Simulation summary

DFT-HSE06 gives GeSiO4 in P-42_1m a calculated band gap of 5.2 eV.

HSE06 fit to orders, Monte Carlo predicts that VO (vanadium(II) oxide) in Cmcm (transition: Néel) (remark: from a model that lacks a coupling along its rows) has a T_N (HSE06, fit to magnetic configurations) of 903 K.

HSEsol gives HgTa4O11 in Ima2 a net magnetization of 0.0 Bohr magnetons per atom.

DFT-r2SCAN gives the (041) surface of Nb2WCoB3 in Cmcm a work function φ of 4.2 eV.

r2SCAN+U+rVV10 gives TiSbO2 in C2221 a V/N of 16 Å^3/atom.

DFT-r2SCAN gives MgAl3O in P3m1 (no spin) a crystallographic density Dx of 2.73 g cm⁻³, an E_coh of 4.15 eV per atom and a DOS at EF of 0.257 per eV per atom.

DFT-r2SCAN predicts that NaMnGe in P4/nmm has a crystallographic density Dx of 3.82 g cm⁻³, a decomposition energy (negative if stable) of -17 meV atom⁻¹, an E_coh of 2.91 eV per atom and a DOS at EF of 0.41 per eV per atom.

r2SCAN+U predicts that Fr2BiCu3F11 in Pm has a V/N of 17 Å^3/atom.

DFT-r2SCAN predicts that Ni2TaSi in Imm2 has a heat of formation of -0.5 eV per atom.

r2SCAN+rVV10 predicts that Ni3RuSb3 in P2_1 has a net magnetization of 0.0 Bohr magnetons per atom.

r2SCANh predicts that ZnInPTe in Pmn2_1 has a V/N of 27 Å^3/atom.

DFT-r2SCAN gives SiO in P2221 a net magnetization of 0.0 Bohr magnetons per atom.